Q: What does r2SCAN+rVV10 give for the reaction Zr(OH)* + F* + H2O(g) → Zr(OH)2* + HF(g) at a top Zr atom (originally bonded to 6 F) on beta-ZrF₄ (100) (1.54 nm² cell) (remark: not checked against measurements)?
A: The reaction energy of ligand uptake is 0.32 eV.

Q: What does HSE06-D3(BJ)//r2SCAN+rVV10 give for the reaction Al(CH3COO)* + F* + CH3COOH(g) → Al(CH3COO)2* + HF(g) at a top Al atom (originally bonded to 5 F) on (011̄2) surface of α-AlF₃ at its pentacoordinate site (1.92 nm² cell) (remark: not checked against measurements; a state may be metastable)?
A: The reaction energy of ligand uptake is 0.26 eV.